crystal, space group, system, functional, remark, net magnetic moment of the simulation cell (spin only) [Bohr magnetons], maximum local spin moment [Bohr magnetons]
trigonal Ga₆N₂P₃As, "P3m1, trigonal", "neutral point defect V_{Ga} (next to 3 N and 1 P), 48-atom cell", DFT (LDA), doubtful, 0.000, 0.000
tetragonal Cd₄BeSe₅, "I4̄, tetragonal", "point defect As_{Se} (next to 4 Cd), 1 in 15", DFT-PBEsol, "doubtful: the moment doesn't fit the electron count, so bands are partly filled on this k-mesh", 0.776, 0.172
trigonal GaIn₅P₅As, "P3m1, trigonal", "point defect C_{P} (site 4 of 5), 1 in 20", optPBE-vdW, doubtful, 0.464, 0.035
cubic CaSrGe, "F4̄3m, cubic", "point defect Lu_{Ca}, 1 in 8", SCAN+rVV10, "doubtful: the moment doesn't fit the electron count, so bands are partly filled on this k-mesh", 0.778, 0.036
monoclinic potassium manganese chloride (KMnCl₃), "P2₁/m, monoclinic", "neutral point defect Fᵢ, 30-atom cell", DFT-r2SCAN, not the ground state, 29, 4.453
orthorhombic CaTiO3, Pnma, "Bi substituting for Ti, 1 in 8", r2SCAN+D3(BJ), "doubtful: the moment doesn't fit the electron count, so bands are partly filled on this k-mesh", 0.778, 0.128
cubic KTO, -, "point defect Sn_{Ta}, 1 in 8", DFT-PBEsol, doubtful, 0.308, 0.028
InN, F-43m, "Ni substituting for In, 1 in 16", DFT-r2SCAN, -, 2.926, 1.749
beta-yttrium pyrosilicate, -, "point defect Hf_{Y}, 1 in 6", rSCAN, -, 1, 0.553
HfZr3O8, C222, "Nb substituting for Zr (site 1 of 2), 1 in 12", DFT (LDA), "doubtful: the moment doesn't fit the electron count, so bands are partly filled on this k-mesh", 0.776, 0.483
tetragonal ordered In₀.₂Al₀.₈P, "I4̄m2, tetragonal", "neutral point defect V_{P} (site 2 of 3), 50-atom cell", DFT-PBEsol, -, 1, 0.058
C40 CrSi2, P6222, "Co substituting for Si, 1 in 18", SCAN, -, 4.999, 1.383